Simulation summary

| Formula | Space group | Method | Result |
|---|---|---|---|
| WNb₁₁ | Immm | r²SCAN | electronic density of states near the Fermi level (within about 0.4 eV) 1.273 states/eV per atom |
| Ru₆NiCo | Cmmm | PET-OMat-S (machine-learned potential) | heat of formation 0.5 eV atom⁻¹ |
| AuPt₂ | Fd3̄m | SCAN+rVV10 | volume per atom 16 Å^3/atom |
| Ir₄FeMg₂Ge₃ | P4̄m2 | PET-OMat-S (machine-learned potential) | volume per atom 17 Å^3/atom |